| Formula | Space group | System | Theory | Remark | Result |
|---|---|---|---|---|---|
| NbRu$_{6}$Ta$_{2}$Ti$_{3}$ | I4/mmm, #139 | v$_{Ru}$[0] (next to 2 Nb, 2 Ta and 4 Ti), cell size N$_{atoms}$ = 24 | hybrid DFT (HSE06) | - | density of states N(E) averaged over approximately E$_{F}$ ± 0.4 eV 0.408 states/eV per atom |
| AsC$_{2}$SiTi$_{4}$ | P$\bar{6}$m2, #187 | Si$_{i}$[0], cell size N$_{atoms}$ = 32 | DFT (r2SCAN) | - | density of states N(E) averaged over approximately E$_{F}$ ± 0.4 eV 0.435 states/eV per atom |
| PdCoNiSn4 | P1 | - | hybrid DFT (HSE06) | - | density of states N(E) averaged over approximately E$_{F}$ ± 0.4 eV 0.366 states/eV per atom; mixing enthalpy with respect to C2/m PdNi$_{2}$Sn$_{4}$ and C2/m PdCo$_{2}$Sn$_{4}$ -1.566 meV atom⁻¹ |
| Cu$_{2}$RuW | P4/mmm, #123 | - | DFT (PBEsol) | - | density of states N(E) averaged over approximately E$_{F}$ ± 0.4 eV 0.709 states/eV per atom; Voigt–Reuss–Hill shear modulus 75.66 GPa; modulus of elasticity (Hill average) 206.0 GPa; stiffness matrix element C11 338.5 GPa; stiffness matrix element C12 255.1 GPa; stiffness matrix element C13 200.6 GPa |
| T2-Ta5B2Si | I4/mcm | neutral Si-on-B antisite, 32-atom cell | SCAN+rVV10 | - | density of states N(E) averaged over approximately E$_{F}$ ± 0.4 eV 0.291 states/eV per atom |
| CNZr$_{3}$ | R3m, #160 | - | DFT (PBEsol) | doubtful: the average over energy may be far from the value at the Fermi level itself, and can even change the other way | density of states N(E) averaged over approximately E$_{F}$ ± 0.4 eV 0.546 states/eV per atom |
| Co$_{2}$PtY$_{5}$ | Fmmm, #69 | Ni$_{Co}$, 1/8 substitution | hybrid DFT (HSE06) | - | density of states N(E) averaged over approximately E$_{F}$ ± 0.4 eV 0.580 states/eV per atom |
| Au$_{7}$BaPd$_{5}$ | C2, #5 | v$_{Au}$[0] (next to 8 Au, 1 Ba and 5 Pd), cell size N$_{atoms}$ = 26 | vdW-DF2 | - | density of states N(E) averaged over approximately E$_{F}$ ± 0.4 eV 0.513 states/eV per atom |
| NiSiY | I4$_{1}$md, #109 | v$_{Y}$[0], cell size N$_{atoms}$ = 30 | hybrid DFT (HSE06) | - | density of states N(E) averaged over approximately E$_{F}$ ± 0.4 eV 0.519 states/eV per atom |
| ordered MoReS$_{2.5}$Te$_{1.5}$ | Pm, #6 | v$_{Te}$[0] (site 3 of 3), cell size N$_{atoms}$ = 48 | hybrid DFT (HSE06) | - | density of states N(E) averaged over approximately E$_{F}$ ± 0.4 eV 0.230 states/eV per atom |
| A15 trimolybdenum silicide | Pm$\bar{3}$n, #223 | Cd$_{Mo}$, 1/24 substitution | DFT (PBEsol) | doubtful: the average over energy may be far from the value at the Fermi level itself, and can even change the other way | density of states N(E) averaged over approximately E$_{F}$ ± 0.4 eV 0.516 states/eV per atom |
| Bi$_{2}$In$_{5}$Te | Fmm2, #42 | - | DFT (PBEsol) | - | density of states N(E) averaged over approximately E$_{F}$ ± 0.4 eV 0.435 states/eV per atom |